## polar orthorhombic hafnium oxide (space group Pca2$_{1}$), V$_\text{O}$-C$_\text{O}$ associate, charge +3, spin 1/2, on the O site with 3 Hf at a mean 2.10 Å and the O site with 4 Hf at a mean 2.18 Å, about C1 symmetry, nucleus: Hf with 6 O at 2.03 to 2.22 Å and 1 C at 2.32 Å, 2.32 Å from the atom with the most spin
hybrid DFT (HSE06) results
remark: the electron may be partly the host's own
net spin on the atom (in its Voronoi cell): 0.017 electrons
net p spin on the atom (in its PAW sphere): 0.001 electrons
net d spin on the atom (in its PAW sphere): 0.015 electrons